DFT results

- AsP, ultrathin sheet, in-plane ε$_{xx}$ = ε$_{yy}$ = -0.75%: HSE06@PBE ionization energy 4.72 eV
- ferric chloride, ultrathin sheet: DFT (PBE) (remark: not the ground state) ionization energy 7.22 eV